HCOOH on dehydrated amorphous SiO2 with strained, exposed Si and 1.4 free OH/nm², coverage 0.69 per nm², intact
functional: r²SCAN+rVV10
remark: this method missed its lab check; one small patch, and a learned potential made the glass; the surface is metastable, as it has a lower form; at best metastable, as a reacted form is lower in r2SCAN+rVV10
adsorption energy (negative if bound): -1.01 eV